Calculated properties

Formula & Symmetry & Case & Functional & Remark & Result \\
\hline
gaseous Ni(OH)2 & - & name: dihydroxonickel & binary-encounter-Bethe (BEB) theory on Hartree-Fock orbitals with an ωB97M-V threshold & not checked against measurements; Hartree-Fock's electronic state may differ from DFT's & total electron-impact ionization cross section at 12 eV 0.0458 Å²; total electron-impact ionization cross section at 15 eV 0.506 Å²; total electron-impact ionization cross section at 20 eV 1.63 Å²; total electron-impact ionization cross section at 30 eV 3.52 Å²; total electron-impact ionization cross section at 50 eV 5.43 Å²; total electron-impact ionization cross section at 70 eV 6.16 Å² \\
wurtzite AlN & P63mc & Ge on Al's site, in the growth that favours it most, with chemical potentials relative to the elements of 0 eV for Ge and -2.23 eV for Al & r2SCAN with HSE06 band edges & an unsure finite-size correction; not checked against measurements & charge-state -3 formation energy (EF at the VB maximum) 19.58 eV \\
gaseous CH3I & - & name: iodomethane & r2SCAN-D4//ωB97X-D3(BJ) & - & adiabatic ionisation potential (AIP) 9.30 eV \\
diffusion of the Si self-interstitial along the (103)[010] symmetric tilt grain boundary in C11b MoSi2 & - & - & RPBE & not checked against measurements & barrier height for diffusive migration along [010] 0.46 eV; barrier height for diffusive migration along [-301] 1.68 eV; lowest-direction migration energy relative to bulk 0.08 eV; migration barrier in the easiest direction minus the bulk's, plus the segregation energy -0.70 eV \\